First-principles data

crystal & case & functional & hole effective mass (harmonic mean over directions) [m_0] & strain energy per atom [meV atom⁻¹] & average in-plane stress (tensile positive) [N/m] \\
\hline
Bi$_2$S$_3$ & two-dimensional (2D) nanosheet, -1% biaxial strain in its plane & r²SCAN & 0.956 & 1.900 & -1.034 \\